[DD-r2SCANH] Zn4S3Te in P-4m2, neutral Zn-on-Te antisite, 32-atom cell: calculated largest gap near E_F = 1.585 eV, calculated energy of the lowest unoccupied state relative to the highest occupied state = 1.585 eV
[DFT (r2SCAN)] Cs₂NaMnH₆ in P-3m1, #164: a-axis lattice constant = 6.273 Å, cell parameter along the c axis = 5.558 Å
[hybrid DFT (HSE06)] AgCuZn₂ in I-4m2, #119, (100) facet, 5.6 Å thick film: E_vac − E_F = 4.29 eV
[PBEsol+D3(BJ)] Ga6Se5S in Cm: effective mass of electrons = 0.13 m_0
[DFT (LDA)] Sc2ZnAl3 in R-3m, Hf substituting for Sc, 1 in 8: D(E) averaged from about 0.4 eV below to about 0.4 eV above E_F = 0.681 states/eV per atom
[DFT (r2SCAN)] Rh₃Ga₅ in P-1, #2, Hg-on-Ga substitution (Hg_Ga) (site 2 of 5), 1 out of 20: D(E) averaged from about 0.4 eV below to about 0.4 eV above E_F = 0.262 states/eV per atom
[DFT (LDA)] RhAsS in Pca2₁, #29, (010) facet, 11.5 Å thick film: electron affinity (EA) = 4.90 eV
[PET-MAD-S 1.6 (machine-learned potential)] K₂NbCl₂Br₄ in C2/m, #12, (001) facet, 11.8 Å thick film: specific surface energy = 0.09 J/m²
[DFT-PBEsol] Ta2AgAl3 in P63/mmc, (10-10) surface, 9.0 Å film: D(E) averaged from about 0.2 eV below to about 0.2 eV above E_F = 0.460 states/eV per atom
[r2SCAN-L] cubic Sc₂O₃, Lu-on-Sc substitution (Lu_Sc) (site 1 of 2), 1 out of 16 (remark: doubtful: it includes the strain energy of another functional's geometry): substitutional energy = 0.18 eV
[DFT-PBEsol] CoAu₃Al₆ in P3m1, #156, (11-20) facet, 6.3 Å thick film (remark: doubtful): D(E) averaged from about 0.2 eV below to about 0.2 eV above E_F = 0.464 states/eV per atom
[hybrid DFT (HSE06)] LiMnZrS₄ in Imma, #74 (remark: doubtful: it includes the strain energy of another functional's geometry): ΔH_f = -1.32 eV/atom
[hybrid DFT (HSE06)] PdAuIn₂ in P4/mmm, #123: D(E) averaged from about 0.2 eV below to about 0.2 eV above E_F = 0.212 states/eV per atom, average band velocity magnitude at E_F = 12.32 10⁵ m/s
[DFT (LDA)] wolframite-type ScNbO₄, (010) facet, 17.0 Å thick film: ionisation energy = 7.14 eV
[optB88-vdW] Y₆BiAs₂S₃ in P-1, #2, neutral S monovacancy (V_S) (site 2 of 2), supercell of 36 atoms: D(E) averaged from about 0.4 eV below to about 0.4 eV above E_F = 0.362 states/eV per atom
[DFT (r2SCAN)] AgHg₂AlS₄ in Ama2, #40: ΔH_f = -0.49 eV/atom
[DFT (r2SCAN)] ZnGa₈Al₂ in Cmmm, #65, Hg-on-Al substitution (Hg_Al), 1 out of 6: D(E) averaged from about 0.4 eV below to about 0.4 eV above E_F = 0.351 states/eV per atom
[DFT (r2SCAN)] Ca2AgAuAs2 in P-6m2: ΔH_f = -0.93 eV/atom
[DFT (r2SCAN)] Ca₂Pd₆Sn in P-3, #147: D(E) averaged from about 0.4 eV below to about 0.4 eV above E_F = 0.361 states/eV per atom
[BEEF-vdW] ZrV₂ in P6₃/mmc, #194, (10-10) facet, 13.4 Å thick film (remark: doubtful: it includes the strain energy of another functional's geometry): specific surface energy = 2.07 J/m²
[DFT (r2SCAN)] Ba₂OHI in C2/m, #12, (100) facet, 12.2 Å thick film: ionisation energy = 4.78 eV
[DFT-PBEsol] YAlO₃ in Pnma, #62, Fe-on-Al substitution (Fe_Al), 1 out of 8 (remark: doubtful: two programs disagree under PBEsol): total spin moment per cell = 5 μ_B, maximum local spin moment = 3.868 μ_B
[DFT (r2SCAN)] Co₂AuS₄ in I4₁/amd, #141, neutral S monovacancy (V_S), supercell of 28 atoms: average nearest-neighbor outward relaxation at the defect site = 0.165 Å, maximum host-atom displacement = 0.284 Å
[DFT-PBEsol] ordered In₀.₂Al₀.₈P in I-4m2, #119, neutral In monovacancy (V_In), 50-atom simulation cell, with respect to the elemental phases: formation energy = 3.90 eV
[DFT (r2SCAN)] alpha-CdP₂, Hg-on-Cd substitution (Hg_Cd), 1 out of 8: a-axis lattice constant = 9.923 Å, lattice parameter b = 5.436 Å, cell parameter along the c axis = 5.196 Å, average distance from the impurity site to the 4 nearest atoms = 2.588 Å, lattice volume change on a per-atom basis = -0.155 %
[TM] MgHf₂C in R-3m, #166, (11-20) facet, 4.9 Å thick film: calculated band gap = 0.00 eV
[MACE-MPA-0 (machine-learned potential)] Sc2Au6In in C2/m: ΔH_f = -0.56 eV/atom
[hybrid DFT (HSE06)] Pd₂TeSe₆ in P-31m, #162, (11-20) facet, 10.1 Å thick film: calculated band gap = 0.62 eV
[DFT-PBEsol] RbBaHgBi in F-43m: V/N = 37.1 Å³ per atom
[DFT-PBEsol] VPd₃Au₁₂ in P4/mmm, #123, neutral vanadium-on-Au antisite defect (site 2 of 5), 32-atom simulation cell, with respect to the elemental phases: formation energy = -0.08 eV
[vdW-DF2] Ti₃InN in Cmmm, #65, As-on-N substitution (As_N), 1 out of 6: D(E) averaged from about 0.4 eV below to about 0.4 eV above E_F = 0.747 states/eV per atom
[r2SCAN+SOC] BaCu₂Sb₂ in P4/nmm, #129, neutral Ba monovacancy (V_Ba), supercell of 30 atoms: D(E) averaged from about 0.4 eV below to about 0.4 eV above E_F = 0.372 states/eV per atom